Formula, Space group, Case, Method, Remark, Result, experimental value
WNbSe₄, Cm, "2D sheet, 3 layers", rev-vdW-DF2, -, density of states N(E) averaged over approximately EF ± 0.2 eV 0.510 states/eV per atom, -
FeB-type titanium monosilicide, -, "(001) surface, 9.9 Å film", r2SCAN, -, work function 4.1 eV, -
ordered Mg₀.₅Cd₀.₂₅Zn₀.₂₅S, R3m, "Sb_S (next to 1 Mg and 3 Zn), 1 in 16", r2SCAN, "doubtful: the moment doesn't fit the electron count, so bands are partly filled on this k-mesh", total spin magnetic moment of the cell 0.783 μB; largest local magnetic moment (spin contribution) 0.210 μB, -
orthorhombic ruthenium diboride, -, -, r2SCAN, -, formation energy per atom -0.3 eV atom⁻¹, -
ordered ScAs₀.₇₅P₀.₂₅, Pm-3m, -, r2SCAN, -, formation energy per atom -1.6 eV atom⁻¹, -
PtLi₂, P6/mmm, "(11-20) surface, 6.3 Å film", PBEsol, -, density of states N(E) averaged over approximately EF ± 0.2 eV 0.284 states/eV per atom, -
chalcopyrite zinc silicon diarsenide, I-42d, "(110) surface, 4.0 Å film", PBE, -, calculated band-gap energy 1.2 eV, "bulk ZnSiAs2 (chalcopyrite, I-42d): band gap = 1.74 eV (298 K, pseudodirect)"
L12 In₃Sc, -, "(111) surface, 10.3 Å film", PBE, doubtful, density of states N(E) averaged over approximately EF ± 0.2 eV 0.545 states/eV per atom, -
Li₂Ca, I4₁/amd, -, LDA, -, density of states N(E) averaged over approximately EF ± 0.4 eV 0.782 states/eV per atom, -
Mg4Se3Te, Cm, "(010) surface, 6.4 Å film", PBEsol, -, E_vac − E_VBM 5.8 eV, -
NaLi2H3, P-3m1, "Ca substituting for Na, 1 in 9", TASK, -, calculated width of the largest electronic gap close to EF 5.069 eV; calculated E_LUMO − E_HOMO 0.000 eV, -
FeC₂N₂Te₂, C2/m, "2D sheet, 2 layers", LDA, doubtful, cleaving energy 0.2 J/m^2, -
ZrTi4N5, I4/m, "(001) surface, 8.6 Å film", PW91, -, work function 2.4 eV, -
PbSi3C3Sn, -, "neutral Sn-on-Pb antisite in a sheet, 32-atom cell", PBE+D3, doubtful, density of states N(E) averaged over approximately EF ± 0.4 eV 0.208 states/eV per atom, -
HfO₂ (hafnium(IV) oxide), -, "thin (100)-oriented layer, about 10 Å thick", r2SCAN, -, E_vac − E_VBM 7.3 eV, -
Al2InN3, Cmc21, "C substituting for N (3-fold site), 1 in 18", r2SCAN, -, total spin magnetic moment of the cell 1 μB; largest local magnetic moment (spin contribution) 0.360 μB, -
Zr₃CN, R-3, "(0001) surface, 10.5 Å film", PBEsol, -, average nearest-neighbor distance 2.189 Å; vertical distance between the film's topmost and bottommost nuclei 9.107 Å; minimum atomic pair distance r_min 2.088 Å, -
ordered In₀.₂Ga₀.₈As₀.₆Sb₀.₄, Cm, "(010) surface, 8.4 Å film", LDA, doubtful: it includes the strain energy of another functional's geometry, surface energy σ 0.7 J/m^2, -
Sc2CuAg, Fm-3m, -, PBE, -, mean atomic volume 19 Å³ per atom, -
Ba2Ag4HfZrO8, P-1, -, MACE-MPA-0 (machine-learned potential), -, formation energy per atom -2.1 eV atom⁻¹, -
rhombohedral BiAlO3, R3c, "neutral H interstitial, 40-atom cell, from the pure elements", PET-OMat-S (machine-learned potential), -, formation energy 1.1 eV, -
β-ZrSi, Cmcm, "neutral O interstitial, 24-atom cell, Zr-rich", LDA, doubtful: it includes the strain energy of another functional's geometry, formation energy -3.1 eV, -
InSc₂N₃, Immm, "S_N (site 1 of 2), 1 in 15", MACE-MPA-0 (machine-learned potential), -, energy of substitution 0.9 eV, -
Si₃N₄ (trisilicon tetranitride), -, "thin (0001)-oriented layer, about 7 Å thick", LDA, -, E_vac − E_VBM 6.0 eV, -